Calculated properties

## Fe2La3B2N3 (I4/mmm, No. 139)
r2SCAN+rVV10 results
volume: 14.3 Å³ per atom